Calculations on AlCdSbTe (R3m, no. 160) (temperature: 300, carriers: holes, doping: 19) with r²SCAN yield a best-to-worst-axis S²σ ratio at 300 K from AMSET, at the hole concentration that maximises the best-axis S²σ of 1.1, a peak p-type ZT at 300 K with an assumed lattice thermal conductivity of 0.27, a hole deformation potential of 2.2 eV, an electronic relative permittivity εel provided to AMSET of 9.0 and an ε_static as supplied to AMSET of 11.4.
Calculations on SiSe2 (silicon(IV) selenide) (P42/nmc, no. 137) (temperature: 300, carriers: holes, doping: 19) with r²SCAN yield a best-to-worst-axis S²σ ratio at 300 K from AMSET, at the hole concentration that maximises the best-axis S²σ of 461.1, a peak p-type ZT at 300 K with an assumed lattice thermal conductivity of 0.79, a hole deformation potential of 3.2 eV and an electronic relative permittivity εel provided to AMSET of 6.0.
With r²SCAN, we obtain for BeSe2Zn (I-42d, no. 122) (temperature: 300, carriers: holes, doping: 19) a best-to-worst-axis S²σ ratio at 300 K from AMSET, at the hole concentration that maximises the best-axis S²σ of 1.1, a peak p-type ZT at 300 K with an assumed lattice thermal conductivity of 0.32, a hole deformation potential of 1.6 eV, an electronic relative permittivity εel provided to AMSET of 6.0 and an ε_static as supplied to AMSET of 8.6.
Calculations on CdS4Zn3 (P-43m, no. 215) (temperature: 300, carriers: holes, doping: 19) with r²SCAN yield a best-to-worst-axis S²σ ratio at 300 K from AMSET, at the hole concentration that maximises the best-axis S²σ of 1.0, a peak p-type ZT at 300 K with an assumed lattice thermal conductivity of 0.51, a hole deformation potential of 1.9 eV, an electronic relative permittivity εel provided to AMSET of 5.5 and an ε_static as supplied to AMSET of 8.8.